Simulation summary

compound & symmetry & case & functional & remark & surface energy [J/m2] \\
\hline
PtCuZn3 & C2/c & (001) surface, 6.5 Å film & HISS & doubtful: it includes the strain energy of another functional's geometry & 1.13 \\